First-principles data

[harmonic transition-state theory on r²SCAN+rVV10//rev-vdW-DF2] reaction Rh(EtCp)(cod)* + O* → Rh(cyclo[C(CHCH3)CHCHCHCH])(cod)* + OH* on Rh(100), cod: 1,5-cyclooctadiene (remark: the same calculation in rev-vdW-DF2 missed its lab check on barriers; an adsorbed state has a lower form, perhaps behind a barrier): log10 of the forward rate constant in s⁻¹ (200 °C, per site at unit coverages) = 4.7, log10 of the forward rate constant in s⁻¹ (300 °C, per site at unit coverages) = 6.0, log10 of the forward rate constant in s⁻¹ (400 °C, per site at unit coverages) = 6.9